Relaxed structures from a DFT study of these cases:
- bulk wurtzite Al0.67Sc0.33N; ordered alloy with zigzag chains of the rarer cation, stress-free
- bulk fcc Pt; stress-free
- a shorted capacitor of wurtzite Al0.67Sc0.33N (0001) between Pt(111) electrodes; 8 cation planes thick, ordered alloy with zigzag chains of the rarer cation, fcc Pt strained to fit the film, abrupt single-domain model

They can include metastable forms, forms that only their symmetry keeps from distorting, and reference structures, such as a clean host or a free molecule. Many lattices were held, and may come from another functional. Learned potentials proposed many of the starting structures, and made any amorphous part.

A periodic stack of film and electrode (16 Al, 24 N, 16 Pt, 8 Sc and 4 W atoms), relaxed in r2SCAN+rVV10 with its third lattice vector free:
68
Lattice="5.6364 0 0 -2.8182 4.9051 0 -2.2269 0.8007 31.5795" pbc="T T T"
Al 2.832 1.673 0.006
Al 0.014 3.238 0.008
N 2.906 1.782 1.891
N 0.088 3.127 1.891
N 2.679 4.908 2.01
Sc -0.885 4.907 2.374
Al -0.944 1.67 2.458
Al 1.874 3.24 2.458
N -1.018 1.776 4.346
N 1.8 3.135 4.346
N -0.796 4.908 4.549
Al 2.837 1.686 4.933
Al 0.019 3.225 4.933
Sc -2.881 4.908 4.864
N 2.915 1.788 6.819
N 0.097 3.125 6.82
N -2.956 4.909 7.032
Sc -0.862 4.909 7.318
Al -0.946 1.688 7.418
Al 1.873 3.225 7.419
N -1.022 1.788 9.3
N 1.796 3.127 9.3
N -0.787 4.91 9.498
Sc -2.879 4.91 9.797
Al 2.838 1.687 9.894
Al 0.02 3.228 9.894
N 2.916 1.791 11.772
N 0.098 3.127 11.772
N -2.957 4.912 11.989
Sc -0.857 4.911 12.269
Al -0.948 1.695 12.373
Al 1.87 3.223 12.374
N -1.029 1.804 14.255
N 1.79 3.115 14.255
N -0.772 4.913 14.445
Sc -2.877 4.913 14.701
Al 2.838 1.687 14.86
Al 0.02 3.233 14.859
N 2.907 1.804 16.758
N 0.087 3.116 16.757
N -3.009 4.91 16.826
Al -0.944 1.657 17.338
Al 1.872 3.261 17.326
Sc -0.924 4.911 17.294
W -2.274 2.424 19.928
W 0.494 2.483 19.922
W -3.636 4.941 19.895
W -0.853 4.919 20.099
Pt 3.397 0.839 22.102
Pt 0.531 0.857 22.1
Pt -0.878 3.27 22.109
Pt 1.955 3.289 22.056
Pt -2.263 2.486 24.409
Pt 0.568 2.479 24.406
Pt -3.656 4.926 24.406
Pt -0.845 4.923 24.397
Pt 1.927 1.63 26.636
Pt 0.616 4.058 26.644
Pt -0.828 1.701 26.66
Pt -2.242 4.119 26.709
Pt 3.366 0.816 28.686
Pt 2.057 3.131 28.997
Pt -0.754 3.395 28.999
Pt 0.38 0.78 29.083
N 2.349 2.653 31.012
N -0.468 3.861 31.016
N -0.116 0.804 31.202
Sc 3.368 0.803 31.338

A periodic stack of film and electrode (16 Al, 24 N, 16 Pt, 8 Sc and 4 W atoms), relaxed in r2SCAN+rVV10 with its third lattice vector free:
68
Lattice="5.6364 0 0 -2.8182 4.9051 0 1.3803 1.8172 31.4287" pbc="T T T"
N 3.012 1.873 1.759
N 0.201 3.09 1.766
N 2.727 4.93 2.105
Sc -0.781 4.932 2.293
Al 4.759 1.72 2.469
Al 1.941 3.237 2.479
N 4.672 1.83 4.322
N 1.856 3.13 4.329
N -0.696 4.932 4.433
Sc 2.844 4.933 4.817
Al 2.901 1.694 4.951
Al 0.081 3.264 4.951
N 2.969 1.797 6.817
N 0.149 3.161 6.817
N 2.748 4.932 6.959
Al 4.755 1.701 7.431
Al 1.937 3.258 7.43
Sc -0.815 4.932 7.396
N 4.679 1.804 9.305
N 1.86 3.156 9.303
N -0.732 4.932 9.517
Al 2.901 1.716 9.943
Al 0.084 3.244 9.944
Sc 2.811 4.932 9.893
N 2.981 1.818 11.811
N 0.165 3.142 11.812
N 2.736 4.932 12.01
Sc -0.797 4.932 12.354
Al 4.753 1.712 12.455
Al 1.936 3.247 12.458
N 4.678 1.813 14.324
N 1.861 3.147 14.328
N -0.715 4.931 14.461
Al 0.077 3.262 14.949
Sc 2.839 4.935 14.859
Al 2.897 1.694 14.951
N 2.96 1.789 16.827
N 0.143 3.165 16.826
N 2.73 4.938 16.97
Al 1.936 3.265 17.444
Al 4.745 1.699 17.47
Sc -0.82 4.925 17.512
Pt 4.567 2.644 19.833
Pt 1.757 2.669 19.869
Pt 0.365 5.109 19.927
Pt 3.161 5.121 19.892
Pt 3.173 1.828 22.193
Pt 5.978 1.813 22.18
Pt 1.769 4.263 22.206
Pt 4.573 4.277 22.178
Pt 0.352 3.447 24.426
Pt 3.178 3.443 24.464
Pt -1.047 5.904 24.463
Pt 1.764 5.899 24.466
Pt 1.788 2.622 26.783
Pt 4.59 2.674 26.783
Pt 0.403 5.121 26.791
Pt 3.19 5.104 26.752
W 3.222 1.832 28.947
W 5.987 1.861 28.88
W 1.749 4.212 28.896
W 4.616 4.32 28.884
N 3.152 5.002 30.502
N 0.354 3.56 30.581
N 3.393 1.831 31.212
Al 4.209 3.477 31.346
Sc 6.99 1.817 31.4
Al 1.387 5.088 31.355
